{"compound": "Li2MnBr2Cl2", "space_group": "Pmm2", "method": "HSE06", "formation enthalpy [eV per atom]": -1.68}
{"compound": "NiIrCu12", "space_group": "P-1", "method": "vdW-DF", "remark": "doubtful: it includes the strain energy of another functional's geometry", "formation enthalpy [eV per atom]": 0.08}
{"compound": "Ta2Sn", "space_group": "I4/mmm", "method": "PET-OMAD-S (machine-learned potential)", "formation enthalpy [eV per atom]": -0.02}
{"compound": "AlPSiS", "space_group": "P3m1", "system": "sheet, 1L", "method": "r²SCAN+D3(BJ)-ATM", "formation enthalpy [eV per atom]": -0.58}
{"compound": "MgLa4Ru", "space_group": "F-43m", "method": "BEEF-vdW", "remark": "doubtful: it includes the strain energy of another functional's geometry", "formation enthalpy [eV per atom]": -0.22}
{"compound": "Sr4BiP2", "space_group": "I-42d", "method": "HSE06", "formation enthalpy [eV per atom]": -1.01}
{"compound": "W3Cr", "space_group": "Fm-3m", "method": "SevenNet-l3i5 (machine-learned potential)", "formation enthalpy [eV per atom]": 0.07}
{"compound": "Zr3S3Se2Te", "space_group": "Cm", "method": "MACE-MPA-0 (machine-learned potential)", "remark": "doubtful: it includes the strain energy of another functional's geometry", "formation enthalpy [eV per atom]": -1.34}